DFT results

r²SCAN with half a core hole predicts that an O atom (neighbours Zn at 2.03 Å (which has 5 O), In at 2.15 Å (5 O), In at 2.16 Å (6 O), In at 2.21 Å (5 O)) in amorphous mixed oxide of indium, gallium and zinc in the atomic proportions 5:1:6 (quenched structure 5, no defects, broadening of 1 eV, energy axis shifted so the ZnO peak matches experiment) (remark: such values missed their lab check; a learned potential made the glass) has a photon energy at which the O K-edge absorption cross section first reaches 0.25 Mb of 531.09 eV, a normalized first moment of the O K-edge XAS spectrum over 528–548 eV of 538.53 eV, an O K-edge XAS peak position (1st of 4 peaks) of 533.2 eV, an O K-edge XAS peak position (peak 2 of 4) of 537.1 eV, an oxygen K-edge NEXAFS peak position (3rd peak out of 4) of 539.6 eV and an O K-edge XANES peak energy (peak 4 of 4) of 541.1 eV.
r²SCAN with a full core hole gives an O atom (neighbours Ga at 1.82 Å (which has 4 O), Ga at 1.86 Å (5 O), Ga at 2.16 Å (5 O)) in glassy Ga2O3 (quenched sample #6, defects: none, rearranged to lower energy, broadening: 1 eV, energy calibration: measured ZnO peak) (remark: such values missed their lab check; a learned potential made the glass) a photon energy at which the O K-edge absorption cross section first reaches 0.25 Mb of 532.09 eV, a normalized first moment of the O K-edge XAS spectrum over 528–548 eV of 538.82 eV, an O K-edge XAS peak position (1st of 3 peaks) of 534.5 eV, an O K-edge XAS peak position (peak 2 of 3) of 539.5 eV and an oxygen K-edge NEXAFS peak position (3rd peak out of 3) of 544.6 eV.
r²SCAN with half a core hole predicts that an O atom (neighbours Zn at 1.95 Å (which has 4 O), In at 2.07 Å (5 O), In at 2.14 Å (6 O), In at 2.25 Å (5 O); 2.55 Å from the defect) at an O vacancy (charge 0; the missing O was bonded to 3 In and 1 Zn; nearest metals Zn at 1.6 Å, In at 2.0 Å, In at 2.0 Å, In at 2.9 Å and In at 3.1 Å) in amorphous indium-zinc oxide (1:1 In:Zn) (spectral broadening 1 eV, measured ZnO peak used as the energy calibration standard) (remark: such values missed their lab check; a learned potential made the glass) has a photon energy at which the O K-edge absorption cross section first reaches 0.25 Mb of 531.35 eV, a normalized first moment of the O K-edge XAS spectrum over 528–548 eV of 538.87 eV, an O K-edge XAS peak position (1st of 4 peaks) of 534.8 eV, an O K-edge XAS peak position (peak 2 of 4) of 537.2 eV, an oxygen K-edge NEXAFS peak position (3rd peak out of 4) of 542.3 eV and an O K-edge XANES peak energy (peak 4 of 4) of 546.8 eV.
r²SCAN with a full core hole predicts that an O atom (of a hydroxyl; neighbours Ga at 1.89 Å (which has 4 O), Zn at 2.03 Å (4 O), Zn at 2.13 Å (5 O); H at 1.018 Å; 1.02 Å from the defect) at interstitial H (charge +1; as a hydroxyl; nearest metals Ga at 2.2 Å, Zn at 2.4 Å, Zn at 2.4 Å, Zn at 2.5 Å and In at 2.7 Å) in amorphous InGaZnO4 quenched at 3 K/ps (spectral broadening 1 eV, measured ZnO peak used as the energy calibration standard) (remark: such values missed their lab check; a learned potential made the glass) has a photon energy at which the O K-edge absorption cross section first reaches 0.25 Mb of 533.99 eV, a normalized first moment of the O K-edge XAS spectrum over 528–548 eV of 539.97 eV and a X-ray energy at which the O K-edge absorption has its only peak of 539.3 eV.
r²SCAN with a full core hole predicts that an O atom (neighbours In at 2.06 Å (which has 6 O), In at 2.08 Å (4 O), In at 2.16 Å (5 O)) in amorphous mixed oxide of indium, gallium and zinc in the atomic proportions 2:1:2 (quenched structure 7, no defects, broadening of 1 eV, energy axis shifted so the ZnO peak matches experiment) (remark: such values missed their lab check; a learned potential made the glass) has a photon energy at which the O K-edge absorption cross section first reaches 0.25 Mb of 531.28 eV, a normalized first moment of the O K-edge XAS spectrum over 528–548 eV of 538.22 eV, an O K-edge XAS peak position (1st of 2 peaks) of 532.7 eV and an O K-edge XAS peak position (peak 2 of 2) of 536.0 eV.
LAK with a full core hole on r²SCAN geometries predicts that an O atom (neighbours In at 2.07 Å (which has 6 O), In at 2.09 Å (5 O), In at 2.11 Å (6 O)) in amorphous In-Zn oxide (In:Zn = 2:1) (defect-free, quenched sample 2, 1 eV broadening, energy scale calibrated to ZnO's measured peak) (remark: such values missed their lab check; a learned potential made the glass) has a photon energy at which the O K-edge absorption cross section first reaches 0.25 Mb of 531.11 eV, a normalized first moment of the O K-edge XAS spectrum over 528–548 eV of 538.40 eV, an O K-edge XAS peak position (1st of 4 peaks) of 533.0 eV, an O K-edge XAS peak position (peak 2 of 4) of 536.0 eV, an oxygen K-edge NEXAFS peak position (3rd peak out of 4) of 539.3 eV and an O K-edge XANES peak energy (peak 4 of 4) of 541.1 eV.
r²SCAN with a full core hole gives an O atom (neighbours Ga at 1.83 Å (which has 5 O), Ga at 1.92 Å (5 O), In at 2.16 Å (6 O)) in amorphous indium-gallium oxide (1:5 In:Ga) (quenched structure 4, no defects, broadening of 1 eV, energy axis shifted so the ZnO peak matches experiment) (remark: such values missed their lab check; a learned potential made the glass) a photon energy at which the O K-edge absorption cross section first reaches 0.25 Mb of 532.37 eV, a normalized first moment of the O K-edge XAS spectrum over 528–548 eV of 538.94 eV, an O K-edge XAS peak position (1st of 2 peaks) of 533.9 eV and an O K-edge XAS peak position (peak 2 of 2) of 539.6 eV.
r²SCAN with a full core hole gives an O atom (neighbours Ga at 1.86 Å (which has 5 O), Ga at 1.90 Å (5 O), In at 2.27 Å (6 O)) in amorphous mixed oxide of indium, gallium and zinc in the atomic proportions 3:2:1 (quenched structure 8, no defects, broadening of 1 eV, energy axis shifted so the ZnO peak matches experiment) (remark: such values missed their lab check; a learned potential made the glass) a photon energy at which the O K-edge absorption cross section first reaches 0.25 Mb of 531.78 eV, a normalized first moment of the O K-edge XAS spectrum over 528–548 eV of 538.95 eV, an O K-edge XAS peak position (1st of 3 peaks) of 533.8 eV, an O K-edge XAS peak position (peak 2 of 3) of 535.7 eV and an oxygen K-edge NEXAFS peak position (3rd peak out of 3) of 537.6 eV.
r²SCAN with half a core hole gives an O atom (neighbours Ga at 1.80 Å (which has 4 O), In at 2.07 Å (6 O), Zn at 2.09 Å (5 O)) in amorphous mixed oxide of indium, gallium and zinc in the atomic proportions 1:4:1 (quenched structure 7, no defects, broadening of 1 eV, energy axis shifted so the ZnO peak matches experiment) (remark: such values missed their lab check; a learned potential made the glass) a photon energy at which the O K-edge absorption cross section first reaches 0.25 Mb of 531.83 eV, a normalized first moment of the O K-edge XAS spectrum over 528–548 eV of 539.04 eV, an O K-edge XAS peak position (1st of 5 peaks) of 533.7 eV, an O K-edge XAS peak position (peak 2 of 5) of 535.7 eV, an oxygen K-edge NEXAFS peak position (3rd peak out of 5) of 537.2 eV and an O K-edge XANES peak energy (peak 4 of 5) of 539.9 eV.
r²SCAN with half a core hole predicts that an O atom (neighbours Ga at 1.88 Å (which has 4 O), Ga at 2.15 Å (6 O), In at 2.18 Å (6 O), In at 2.38 Å (6 O)) in amorphous In-Ga oxide (In:Ga = 3:1) (defect-free, quenched sample 5, 1 eV broadening, energy scale calibrated to ZnO's measured peak) (remark: such values missed their lab check; a learned potential made the glass) has a photon energy at which the O K-edge absorption cross section first reaches 0.25 Mb of 531.99 eV, a normalized first moment of the O K-edge XAS spectrum over 528–548 eV of 538.55 eV, an O K-edge XAS peak position (1st of 3 peaks) of 534.9 eV, an O K-edge XAS peak position (peak 2 of 3) of 538.6 eV and an oxygen K-edge NEXAFS peak position (3rd peak out of 3) of 540.8 eV.
r²SCAN with half a core hole predicts that an O atom (neighbours Ga at 1.85 Å (which has 4 O), Zn at 1.92 Å (4 O), In at 2.06 Å (4 O); 3.03 Å from the defect) at an O vacancy (charge 0; the missing O was bonded to 1 In, 1 Ga and 1 Zn; nearest metals Ga at 1.7 Å, Zn at 1.7 Å, In at 2.9 Å, Ga at 3.1 Å and Ga at 3.2 Å) in amorphous In-Ga-Zn oxide (In:Ga:Zn = 1:2:1) (1 eV broadening, energy scale calibrated to ZnO's measured peak) (remark: such values missed their lab check; a learned potential made the glass; includes a lasting rearrangement of the glass) has a photon energy at which the O K-edge absorption cross section first reaches 0.25 Mb of 531.59 eV, a normalized first moment of the O K-edge XAS spectrum over 528–548 eV of 538.77 eV, an O K-edge XAS peak position (1st of 3 peaks) of 534.4 eV, an O K-edge XAS peak position (peak 2 of 3) of 537.3 eV and an oxygen K-edge NEXAFS peak position (3rd peak out of 3) of 544.6 eV.
r²SCAN with half a core hole gives an O atom (neighbours Ga at 1.80 Å (which has 4 O), Zn at 1.88 Å (4 O), Ga at 2.02 Å (5 O)) in amorphous gallium-zinc oxide (2:1 Ga:Zn) (quenched structure 1, no defects, broadening of 1 eV, energy axis shifted so the ZnO peak matches experiment) (remark: such values missed their lab check; a learned potential made the glass) a photon energy at which the O K-edge absorption cross section first reaches 0.25 Mb of 532.40 eV, a normalized first moment of the O K-edge XAS spectrum over 528–548 eV of 539.38 eV, an O K-edge XAS peak position (1st of 3 peaks) of 534.9 eV, an O K-edge XAS peak position (peak 2 of 3) of 538.8 eV and an oxygen K-edge NEXAFS peak position (3rd peak out of 3) of 544.2 eV.
r²SCAN with half a core hole predicts that an O atom (neighbours Zn at 1.92 Å (which has 4 O), In at 2.06 Å (5 O), In at 2.18 Å (5 O), In at 2.59 Å (4 O); 3.6 Å from the defect) at an O vacancy (charge 0; the missing O was bonded to 2 In, 1 Ga and 1 Zn; nearest metals In at 1.7 Å, In at 1.9 Å, Zn at 2.6 Å, Ga at 3.2 Å and Ga at 3.3 Å) in amorphous In-Ga-Zn oxide (In:Ga:Zn = 5:1:3) (1 eV broadening, energy scale calibrated to ZnO's measured peak) (remark: such values missed their lab check; a learned potential made the glass) has a photon energy at which the O K-edge absorption cross section first reaches 0.25 Mb of 530.50 eV, a normalized first moment of the O K-edge XAS spectrum over 528–548 eV of 538.55 eV, an O K-edge XAS peak position (1st of 4 peaks) of 533.9 eV, an O K-edge XAS peak position (peak 2 of 4) of 538.0 eV, an oxygen K-edge NEXAFS peak position (3rd peak out of 4) of 540.3 eV and an O K-edge XANES peak energy (peak 4 of 4) of 545.5 eV.
r²SCAN with a full core hole predicts that an O atom (neighbours Ga at 1.87 Å (which has 4 O), In at 2.22 Å (6 O), In at 2.23 Å (5 O), In at 2.45 Å (6 O)) in amorphous indium-gallium oxide (1:1 In:Ga) (quenched structure 5, no defects, broadening of 1 eV, energy axis shifted so the ZnO peak matches experiment) (remark: such values missed their lab check; a learned potential made the glass) has a photon energy at which the O K-edge absorption cross section first reaches 0.25 Mb of 531.93 eV, a normalized first moment of the O K-edge XAS spectrum over 528–548 eV of 538.48 eV, an O K-edge XAS peak position (1st of 4 peaks) of 533.6 eV, an O K-edge XAS peak position (peak 2 of 4) of 535.9 eV, an oxygen K-edge NEXAFS peak position (3rd peak out of 4) of 537.7 eV and an O K-edge XANES peak energy (peak 4 of 4) of 547.4 eV.
LAK with a full core hole on r²SCAN geometries gives an O atom (neighbours In at 2.19 Å (which has 5 O), In at 2.25 Å (5 O), In at 2.29 Å (5 O), In at 2.32 Å (6 O); 1.68 Å from the defect) at an O vacancy (charge +2; the missing O was bonded to 4 In; nearest metals In at 2.0 Å, In at 2.3 Å, In at 2.5 Å, In at 2.6 Å and In at 3.1 Å) in amorphous mixed oxide of indium, gallium and zinc in the atomic proportions 4:1:1 (spectral broadening 1 eV, measured ZnO peak used as the energy calibration standard) (remark: such values missed their lab check; a learned potential made the glass; includes a lasting rearrangement of the glass) a photon energy at which the O K-edge absorption cross section first reaches 0.25 Mb of 531.29 eV, a normalized first moment of the O K-edge XAS spectrum over 528–548 eV of 537.95 eV, an O K-edge XAS peak position (1st of 3 peaks) of 533.0 eV, an O K-edge XAS peak position (peak 2 of 3) of 538.7 eV and an oxygen K-edge NEXAFS peak position (3rd peak out of 3) of 543.5 eV.
LAK with a full core hole on r²SCAN geometries predicts that an O atom (neighbours Ga at 1.85 Å (which has 4 O), Ga at 1.86 Å (4 O), Ga at 1.96 Å (5 O); 3.0 Å from the defect) at an O vacancy (charge +2; the missing O was bonded to 3 Ga; nearest metals Ga at 2.2 Å, Ga at 2.6 Å, Ga at 2.6 Å, Ga at 3.1 Å and Ga at 3.2 Å) in amorphous indium-gallium oxide (1:2 In:Ga) (spectral broadening 1 eV, measured ZnO peak used as the energy calibration standard) (remark: such values missed their lab check; a learned potential made the glass; includes a lasting rearrangement of the glass) has a photon energy at which the O K-edge absorption cross section first reaches 0.25 Mb of 532.37 eV, a normalized first moment of the O K-edge XAS spectrum over 528–548 eV of 538.90 eV, an O K-edge XAS peak position (1st of 2 peaks) of 535.2 eV and an O K-edge XAS peak position (peak 2 of 2) of 547.1 eV.